First-principles data

- Ru interstitial in a-Zr2Al2O7, charge +1, mean over cells' lowest sites: r²SCAN (remark: this method missed its lab check; a learned potential made the glass) distance from Ru to its nearest atom 2.06 Å
- extra ruthenium atom in sp² amorphous BN, charge -1, mean over cells' lowest sites: r²SCAN (remark: this method missed its lab check; the glass is a bond-switching model) distance from Ru to its nearest atom 2.07 Å